According to hybrid DFT (HSE06), Rb$_2$Au$_6$SnGe in R3m, #160 has a calculated VBM–CBM gap of 0.25 eV.